W (110), bare, reaction [C2H3O2]* + Mo(PhEt)2 → [C2H3O2]Mo(PhEt)* + PhEt (Mo(PhEt)2 = bis(ethylbenzene)molybdenum) at a full inhibitor layer of acetic acid (bound by AcOH → C2H3O2* + ½ H2; 7.4 per nm²), less one molecule per cell,, 1.48 nm² cell by r2SCAN+rVV10 (remark: not checked against measurements; from a constrained structure, not a true saddle; the top may be a constrained point on the way into the layer; the true top may be higher) → transition-state energy relative to the separated reactants 2.65 eV, reaction barrier from the adsorbed state 3.28 eV
OH-terminated monoclinic HfO2(-111) (2.3 terminal and 2.3 bridging OH nm⁻²), reaction aniline → NHPh* + H* (by N-H scission), 1.31 nm² cell by r2SCAN+rVV10 (remark: this method missed its lab check on barriers; the reference surface relaxed to a lower form; the surface rearranged as it relaxed) → transition-state energy relative to the separated reactants -0.76 eV
Ru (0001), bare, reaction Ru(tmm)(CO)3 → Ru(tmm)(CO)2* + CO* (Ru(tmm)(CO)3 = tricarbonyl(trimethylenemethane)ruthenium) at a full inhibitor layer of aniline (bound by aniline → C6H6N* + ½ H2; 1.9 per nm²), less one molecule per cell,, 1.57 nm² cell by r2SCAN+rVV10 (remark: not checked against measurements) → transition-state energy relative to the separated reactants -3.94 eV, reaction barrier from the adsorbed state 0.07 eV, shift of the transition-state energy by the inhibitor, inhibited less uninhibited surface, each at its best site 0.00 eV, ΔE_rxn (separated reactants → adsorbed products) -4.14 eV
model SiOCH: methylated a-SiO2, 2.8 Si-CH3 nm⁻², 1.4 OH nm⁻², reaction [C4H9O3P]H* + Ru(EtCp)2 → [C4H9O3P]Ru(EtCp)* + EtCpH (Ru(EtCp)2 = bis(ethylcyclopentadienyl)ruthenium) at a full inhibitor layer of butylphosphonic acid (bound by BuPO3H2 + OH* → PC4H10O3* + H2O; 0.7 per nm²), 1.45 nm² cell by r2SCAN+rVV10 (remark: not checked against measurements; one patch of a glass that a learned potential made; the slab may have a lower form) → transition-state energy relative to the separated reactants 1.18 eV, reaction barrier from the adsorbed state 2.08 eV, ΔE_rxn (separated reactants → adsorbed products) 0.16 eV, reaction energy between isolated reactants and isolated products 1.54 eV